Simulation summary

With PET-OMAD-S (machine-learned potential), we obtain for Zn4S3Te (R3m, No. 160) (-1.5% uniaxial strain along [0001]) a lowest optical phonon at the zone centre (negative if imaginary) of 39.03 cm⁻¹.
With PBEsol, we obtain for KNaCu2Se2 (potassium sodium copper selenide) (P-3m1, No. 164) (remark: doubtful: the gap is so narrow that the bands may be crossed or inverted) a calculated band gap of 0.12 eV.